* PdGeSe (#29): r²SCAN+rVV10 B0 114 GPa
* HgAg₂S₂ (#12): r²SCAN+D4 net magnetization 0.00 Bohr magnetons per atom
* Be₂CuCo₃Si₂ (#115): r²SCAN maximum atomic magnetic moment μ_max 0.83 μ_B, magnetization 0.28 T, unsigned degree of spin polarisation at EF 31 %, ferromagnetic stabilization energy relative to the lowest competing magnetic order 9 meV per magnetic atom
* AlSi₂N₃H₂ (#36): GGA-PBE net magnetization 0.00 Bohr magnetons per atom
* K2Cu(SO4)2·2H2O (P21/c): r²SCAN+rVV10 calculated bandgap energy 1.35 eV
* Li2HgSc2Te5 (P3m1): r²SCAN+rVV10 atomic volume 27.4 Å³/atom
* lithium cyanate (#160): r²SCAN atomic volume 10.8 Å³/atom
* trigonal rubidium hexafluorogermanate: r²SCAN+rVV10 formation enthalpy -3.06 eV per atom
* CaMn(CO3)2 (R-3), start: r²SCAN: spin-polarised G₀W₀@r²SCAN (with PBEsol+U's spin-orbit coupling added) r2SCAN+G0W0 band gap with SOC 6.75 eV, energy separation between spin-up and spin-down conduction band minima from single-shot GW on r2SCAN with SOC 0.00 eV, energy of the lowest unoccupied d level above the conduction band minimum (G0W0 on r2SCAN, with SOC) 0.00 eV
* Cu₄Y₃Si₄ (#71): GGA-PBE B0 108 GPa
* Li2AuF6 (P42/mnm): r²SCAN formation enthalpy -2.02 eV per atom
* FeLa₂KO₄ (#164): HSE Eg (HSE06) 1.05 eV